Simulation summary

Task: estimate the PBEsol on HSE06 geometries result for C on Si's site next to interstitial C in diamond cubic Si (Fd-3m) (charge -1, spin 1/2, about C2v symmetry, nucleus: Si with 1 C at 1.89 Å and 3 Si at 2.35 to 2.42 Å, 1.89 Å from the atom with the most spin, mean of 2 alike) (remark: the isotropic part lacks core polarization).
Answer: isotropic hyperfine interaction with the ²⁹Si nucleus 19.5 MHz and anisotropic ²⁹Si hyperfine constant b (A∥ = a + 2b) -0.18 MHz